Calculated properties

r2SCAN run on Ga2Al6N7P (P3m1) finished: unit-cell edge length a = 3.196 Å, length of lattice vector c = 20.90 Å
r2SCAN run on In2CuCo (P6/mmm) finished: unit-cell edge length a = 5.248 Å, length of lattice vector c = 9.029 Å
r2SCAN run on CaSr2O3 (P-3m1) finished: unit-cell edge length a = 3.561 Å, length of lattice vector c = 8.746 Å
r2SCAN run on InSc5Y2N8 (R3m), C at the N position (site 3 of 8), substitution level 1/24 finished: unit-cell edge length a = 3.274 Å, length of lattice vector c = 64.06 Å, average distance from the dopant site to its 6 nearest neighbors = 2.430 Å, ΔV_atom/V_atom = 0.507 %
r2SCAN run on MgLi2GeS4 (I-4) finished: unit-cell edge length a = 5.627 Å, length of lattice vector c = 10.57 Å
r2SCAN run on Mg2SiO4 (Fddd) finished: unit-cell edge length a = 5.827 Å, unit-cell edge length b = 9.288 Å, length of lattice vector c = 10.77 Å
r2SCAN run on GaIn5As2Sb4 (Pm), P at the Sb position (site 4 of 4), substitution level 1/8 finished: unit-cell edge length a = 7.105 Å, unit-cell edge length b = 4.072 Å, length of lattice vector c = 10.43 Å, average distance from the dopant site to its 6 nearest neighbors = 2.784 Å, ΔV_atom/V_atom = -2.248 %
r²SCAN+D3(BJ) run on WTaSSe3 (Cm) finished: unit-cell edge length a = 26.28 Å, unit-cell edge length b = 3.340 Å, length of lattice vector c = 5.793 Å